First-principles data

DFT-r2SCAN run on N solute atom at the [1-10]-axis Σ3 symmetric tilt CSL boundary on the (111) plane of bcc Ta, solute coverage of one atom per 0.76 nm² (remark: this method missed its lab check) finished: E_seg,min (from a bulk Ta interstitial site, negative if bound) = -0.67 eV